Computed values

Within DFT-PBEsol, a (0 0 1)-oriented fcc ruthenium surface (13.2 Å slab) is found to have a mean distance to the nearest neighbour of 2.613 Å, a distance between the film's outermost nuclei of 11.14 Å and a shortest distance between two atoms of 2.583 Å.